- Rb4MgCdPb2 [C2/m]: DFT (r2SCAN) (remark: without LO-TO splitting) top zone-centre optical mode 269 cm^-1
- Al₂O₁₄P₄Sr [P1̄, triclinic]: DFT (r2SCAN) (remark: without LO-TO splitting) top zone-centre optical mode 1266 cm^-1